MgAc2O4 (I4/mmm)
functional: DFT (LDA)
average volume per atom: 14.0 Å3/atom

Ga4N3As (P3m1)
functional: N12-SX
computed band gap Eg: 0.00 eV

Sc3As2Se (Immm)
functional: DFT (PBEsol)
formation energy: -1.56 eV/atom

Sr2CuGa3 (P-6m2)
functional: DFT (PBEsol)
formation energy: -0.38 eV/atom